Simulation summary

Within ωB97X-D3(BJ), an intermediate along the IrCl(CO)3 + SiH2Cl2 → Ir(SiHCl2)(CO)3 + HCl silylation pathway in the gas phase (spin singlet, Ir-Cl retained and Ir-Si formed, other reacting bonds absent) is found to have a scissile Ir–Cl bond distance of 2.43 Å, a MBO of the Ir–Cl bond that breaks in the reaction of 0.65, a scissile H–Si bond distance of 2.78 Å, a MBO of the H–Si bond that breaks in the reaction of 0.04, an Ir–Si distance (bond formed in the reaction) of 2.34 Å and a Mayer bond order for the iridium–silicon bond established in the course of the reaction of 0.80.